Calculated properties

formula, system, theory, remark, result
a-In–Ga–Zn–O with cation ratio In:Ga:Zn = 2:1:1, "Ga atom (neighbours O at 1.79, 1.85, 1.86 and 1.99 Å; nearest metal Zn at 2.88 Å; 2.07 Å from the defect) at an O vacancy (charge +2; the missing O was bonded to 1 In, 1 Ga and 1 Zn; nearest metals Ga at 2.1 Å, Zn at 2.1 Å, In at 2.3 Å, In at 3.7 Å and In at 3.8 Å)", LAK ΔSCF on r2SCAN geometries, "not checked against measurements; a learned potential made the glass; without the cell's charged background, about 0.2 eV higher per unit of positive charge", core-level Ga 2p binding-energy shift (relative to its element's mean in the defect-free film) 0.75 eV
Ga₂O₃ in the amorphous phase, "Ga atom (neighbours O at 1.84, 1.91, 1.97 and 2.01 Å; H at 1.71 Å; nearest metal Ga at 2.85 Å; 1.71 Å from the defect) at an O vacancy holding two H (charge +2; as one H on metal and a hydroxyl; the missing O was bonded to 3 Ga; nearest metals Ga at 1.8 Å, Ga at 1.9 Å, Ga at 2.4 Å, Ga at 3.1 Å and Ga at 3.5 Å)", r2SCAN ΔSCF, "not checked against measurements; a learned potential made the glass; without the cell's charged background, about 0.2 eV higher per unit of positive charge", core-level Ga 2p binding-energy shift (relative to its element's mean in the defect-free film) 0.49 eV
a-InGaO (In:Ga = 3:1), nearest metal to an H on metal at an O vacancy holding two H (charge 0), LAK ΔSCF on r2SCAN geometries, not checked against measurements; a learned potential made the glass, "core-level Ga 2p binding-energy shift (relative to its element's mean in the defect-free film, mean over 6 sites where that is Ga) -0.16 eV; core-level Ga 2p binding-energy shift (relative to its element's mean in the defect-free film, lowest of 6 sites where that is Ga) -0.73 eV; core-level Ga 2p binding-energy shift (relative to its element's mean in the defect-free film, highest of 6 sites where that is Ga) 0.15 eV; scatter (1σ) of the core-level Ga 2p binding-energy shift (over 6 sites where that is Ga) 0.32 eV"
non-crystalline InGaZnO₄ formed by cooling at 270 kelvin per picosecond, "Ga atom (with a share of the trapped electrons; neighbours O at 1.89, 1.93 and 1.98 Å; nearest metal Zn at 2.56 Å; 1.68 Å from the defect) at an O vacancy (charge 0; the missing O was bonded to 1 In, 1 Ga and 2 Zn; nearest metals Zn at 1.7 Å, Zn at 1.7 Å, Ga at 1.7 Å, In at 2.4 Å and In at 3.4 Å)", HSE06 ΔSCF on r2SCAN geometries, not checked against measurements; a learned potential made the glass; includes a lasting rearrangement of the glass, core-level Ga 2p binding-energy shift (relative to its element's mean in the defect-free film) -0.65 eV
a-In–Ga–Zn–O with cation ratio In:Ga:Zn = 1:2:1, "Ga atom (neighbours O at 1.79, 1.85, 1.87 and 1.94 Å; nearest metal Zn at 3.06 Å), defect-free, quenched sample 4", HSE06 ΔSCF on r2SCAN geometries, not checked against measurements; a learned potential made the glass, core-level Ga 2p binding-energy shift (relative to its element's mean in the defect-free film) -0.03 eV
SiO₂/GaN(11̄00), Ga atom (bonded to 4 N at 1.94 to 1.98 Å; 1.6 Å into the GaN from the interface) in a stack, PBEsol ΔSCF on HSE06 geometries, atoms' shifts narrowly missed their lab check; one small model of the interface, core-level Ga 2p binding-energy shift (relative to the mean line inside the GaN) 0.41 eV; initial-state part of the Ga 2p shift (relative to the mean line inside the GaN) 0.26 eV; final-state (screening) part of the Ga 2p shift (relative to the mean line inside the GaN) 0.15 eV
gallium nitride, "Nb atom occupying a Ga lattice site, charge +2, atom: Ga with 4 N at 1.92 to 2.03 Å, 3.3 Å from the defect", HSE06 ΔSCF on r2SCAN geometries, "such values missed their lab check, which had only other elements", core-level Ga 2p binding-energy shift (relative to the perfect crystal) 0.96 eV
a-In–Ga–Zn–O with cation ratio In:Ga:Zn = 1:3:2, "Ga atom (with a share of the trapped electrons; neighbours O at 1.88, 1.89 and 1.95 Å; nearest metal Ga at 2.57 Å; 1.76 Å from the defect) at an O vacancy (charge 0; the missing O was bonded to 2 Ga and 1 Zn; nearest metals Ga at 1.5 Å, Ga at 1.8 Å, Zn at 2.7 Å, Ga at 3.4 Å and Zn at 3.5 Å)", LAK ΔSCF on r2SCAN geometries, not checked against measurements; a learned potential made the glass, core-level Ga 2p binding-energy shift (relative to its element's mean in the defect-free film) -0.38 eV